Calculated properties

With HISS, we obtain for a V_S+NH defect near the interface of a-HfO2 on single-layer WS2 (d = 1.5 Å from interface 1 into ML WS2) (remark: one site in one model; the passivant doesn't stay bonded at the defect; includes a wider rearrangement of the stack; the same calculation in HSE06 missed its lab check) a defect level (+1/0) above the valence band edge of monolayer WS2 of 0.32 eV.